* film of Ba5Nb4O15(0001) on SrHBr(001): r²SCAN+rVV10 with HSE06 band edges valence band discontinuity ΔE_v (positive if higher in Ba5Nb4O15) 0.74 eV, conduction band discontinuity ΔE_c (positive if higher in Ba5Nb4O15) 0.06 eV
* Ag(111)/Co2Si-structured Ni2Si(210) interface: r²SCAN+rVV10 work of separation (WoS) 2.42 J/m2, work of adhesion (lesser of the work of separation and twice the metal surface energy) 2.42 J/m2, Young–Dupré contact angle 17 deg, interfacial separation 2.12 Å
* film of ZnGeP2(110) on cubic PbTiO3(110): r²SCAN+rVV10 with HSE06 band edges valence band discontinuity ΔE_v (positive if higher in ZnGeP2) 1.84 eV, conduction band discontinuity ΔE_c (positive if higher in ZnGeP2) 1.01 eV
* Sr4P2O(110)/NaErS2(0001) interface: r²SCAN+rVV10 work of interfacial separation 0.96 J/m2, shortest interatomic distance across the interface 2.85 Å, interfacial dipole shift 0.83 eV
* Ta/ZnS(110) Schottky contact: r²SCAN with HSE06 band edges (remark: this method failed a lab check: a barrier's change between two contacts on one III–V crystal; this method failed a lab check: a barrier's change between two nitrides or other such compounds on Si or Ge) n-type SBH 0.81 eV, p-type SBH 2.54 eV [expt.: Ta on ZnS: Schottky barrier for electrons = 1.1 eV (300 K, n-type, highest reported value)]
* Sc3InN(110)/Pr2O2Te(103) interface: r²SCAN+rVV10 shortest interatomic distance across the interface 1.99 Å, interfacial dipole shift 0.19 eV
* FeNi3(110)/InGaAs2(112) [zincblende (110)] interface: r²SCAN+rVV10 (remark: this method failed a lab check: work of separation) work of interfacial separation 2.88 J/m2
* V5Si3(101) on a PbSb2O6(11-20) substrate: r²SCAN+rVV10 with HSE06 band edges (remark: this method failed a lab check: a barrier's change between two metals on one substrate) n-type SBH 0.49 eV, p-type SBH 2.73 eV
* film of CuGaS2(110) on cubic ZnS(110): hybrid DFT (HSE06) (remark: this method missed its lab check) conduction band discontinuity ΔE_c (positive if higher in CuGaS2) -0.26 eV
* Pt6Si5(001)/TiTe2(0001) interface: r²SCAN+rVV10 work of interfacial separation 0.90 J/m2, shortest interatomic distance across the interface 2.63 Å, interfacial contact potential 0.16 eV
* a-Zr0.6Dy0.4O1.54N0.17 on Ge: DFT (r2SCAN) (remark: a learned potential made the glass; this method failed its lab check) insulator density 6.496 g cm⁻³, insulator's high-frequency relative permittivity ε_∞ 4.514
* Ta2C/H-terminated diamond(111) Schottky contact: r²SCAN with HSE06 band edges (remark: this method failed its lab check) n-type SBH 3.20 eV, p-type SBH 2.10 eV
* film of ZnSiAs2(100) on BeTe(100), lattice match 2: r²SCAN+rVV10 with HSE06 band edges (remark: not checked against measurements) valence band discontinuity ΔE_v (positive if higher in ZnSiAs2) -0.12 eV, conduction band discontinuity ΔE_c (positive if higher in ZnSiAs2) -0.81 eV
* AgZn/β-Ga2O3(001) Schottky contact: r²SCAN with HSE06 band edges (remark: this method failed its lab check) n-type SBH 0.82 eV, p-type SBH 3.37 eV
* Co(0001)/spinel-structured ZnAl2O4(001) interface: r²SCAN+rVV10 (remark: this method failed a lab check: a work of adhesion's change between two substrates) work of separation (WoS) 1.06 J/m2, work of adhesion (lesser of the work of separation and twice the metal surface energy) 1.06 J/m2, Young–Dupré contact angle 126 deg
* Rb2Se(111)/CaZn2As2(0001) interface: r²SCAN+rVV10 work of interfacial separation 0.35 J/m2, shortest interatomic distance across the interface 2.42 Å, interfacial dipole shift -1.82 eV
* Cr(110)/rock salt-structured BaO(001) interface: r²SCAN+rVV10 (remark: this method failed a lab check: a work of adhesion's change between two substrates) work of separation (WoS) 1.00 J/m2, work of adhesion (lesser of the work of separation and twice the metal surface energy) 1.00 J/m2, Young–Dupré contact angle 133 deg
* a-ZrO2 with a crystalline TiZrN2 metal gate, interfacial oxygen 4.5 nm⁻²: DFT (r2SCAN) (remark: a learned potential made the glass; this method failed its lab check) effective metal work function 4.479 eV
* R32 Ni3Se2(10-11) on F-43m InAs(110): r²SCAN+rVV10 with HSE06 band edges (remark: this method failed a lab check: a barrier's change between two metals on one substrate) n-type SBH -0.34 eV, p-type SBH 0.63 eV
* largely disordered HfV on amorphous HfO2 with 4.5 O/nm² between them: r²SCAN with HSE06 band edges (remark: a learned potential made the glass; doubtful) p-type SBH 4.354 eV
* SrCaSi(100)/P(010) interface: r²SCAN+rVV10 work of interfacial separation 0.87 J/m2, shortest interatomic distance across the interface 2.93 Å, interfacial dipole shift -2.06 eV
* ScCu/4H-SiC(000-1) Schottky contact: r²SCAN with HSE06 band edges (remark: this method failed its lab check) n-type SBH 1.59 eV, p-type SBH 1.54 eV
* a-Al2O3 with a crystalline W3HfN4 metal gate, interfacial oxygen 7 nm⁻²: r²SCAN with HSE06 band edges (remark: a learned potential made the glass; doubtful) p-type SBH 2.643 eV
* PtSi/Si(110) Schottky contact, with Pd segregation: DFT (r2SCAN) interface energy 0.42 J/m2
* BaSi/Si(100) Schottky contact, with Cl segregation: r²SCAN with HSE06 band edges (remark: this method failed its lab check) n-type SBH 0.54 eV, p-type SBH 0.58 eV
* Cu2As/β-Ga2O3(100) Schottky contact: r²SCAN with HSE06 band edges (remark: this method failed its lab check) n-type SBH 0.97 eV, p-type SBH 3.22 eV
* β-Ga2O3/β-AlGaO3 on β-Al0.75Ga1.25O3(001): a dielectric-dependent hybrid+SOC conduction band discontinuity ΔE_c (positive if higher in β-AlGaO3) 0.967 eV, theoretical bandgap of β-Ga2O3 5.210 eV, theoretical bandgap of β-AlGaO3 6.276 eV
* CdGeAs2(100)/MgGeP2(001) interface: r²SCAN+rVV10 work of separation (WoS) 2.21 J/m2, shortest interatomic distance across the interface 2.32 Å, potential step due to the interface dipole -0.36 eV
* film of ZnGeAs2(110) on InGaP2(112) [zincblende (110)], lattice match 2: r²SCAN+rVV10 (remark: not checked against measurements) valence band discontinuity ΔE_v (positive if higher in ZnGeAs2) 0.43 eV, conduction band discontinuity ΔE_c (positive if higher in ZnGeAs2) -0.36 eV
* NiSi0.5Ge0.5(10-1)/Si0.5Ge0.5(111) interface with Sn substituted for Ge or Si, sheet concentration of 1.88×10¹⁴ atoms/cm²: DFT (r2SCAN) (remark: an idealized interface; this method failed its lab check) energy for Ge-site substitution in the second NiSi0.5Ge0.5 atomic layer with respect to the main interfacial site 0.16 eV, site energy when replacing germanium in the interior of NiSi0.5Ge0.5, with the main interface site taken as zero 0.48 eV
* Sn in place of Ge or Si at the interface of Si0.5Ge0.5 on Ge(001), 1.55×10¹⁴ per cm²: DFT (r2SCAN) (remark: the alloy is an ordered stand-in) relative energy when substituting for Ge in the bulk-like region of Ge (main interface site = 0) 0.02 eV, energy for Ge-site substitution in the sixth atomic plane of Ge with respect to the main interfacial site 0.02 eV, E(Ge site, 3rd atomic layer of Ge) − E(main interface site) 0.01 eV, energy change on moving the impurity from the main interface site to a substitutional site in the second atomic layer of Ge 0.00 eV, relative energy E_rel on a lattice site in the 1st atomic plane of Ge (main interface site taken as zero) 0.02 eV, ΔE vs. main interface site (Ge site, Si0.5Ge0.5 atomic layer 1) 0.01 eV
* NaI(100)/PbO(100) interface: r²SCAN+rVV10 work of interfacial separation 0.20 J/m2, shortest interatomic distance across the interface 3.74 Å, interfacial dipole shift 0.11 eV